First-principles data

An isolated [001] wire in vacuum, 1.28 nm in diameter, of MoSi2 [I4/mmm, no. 139] (75 atoms/cell, cell formula Mo25Si50) was studied in r2SCAN (remark: this method missed its lab check on elements' work functions; magnetic here, unlike the bulk, perhaps spuriously), where its WF equals 4.28 eV.
Within rev-vdW-DF2, an adlayer of CN on Si-terminated IrSi(011) (axes b < a < c) (1.57 nm² cell) is found to have a WF at 0.6 per nm² of 5.05 eV, a Δq_Bader per adsorbate (mean, negative for electron gain) at 0.6 nm⁻² of -0.81 e, a WF at 2.5 per nm² of 5.37 eV, a Δq_Bader per adsorbate (mean, negative for electron gain) at 2.5 nm⁻² of -0.80 e, a WF at 5.1 per nm² of 5.59 eV and a Δq_Bader per adsorbate (mean, negative for electron gain) at 5.1 nm⁻² of -0.78 e.